Simulation summary

## α-quartz GeO2, Vac_{O}–Vac_{O} center, charge +2, atom: Ge with 4 O at 1.72 to 1.92 Å, part of the defect
r²SCAN ΔSCF results
remark: such values missed their lab check
final-state term of the Ge 2p CLS (referenced to the defect-free bulk): -0.06 eV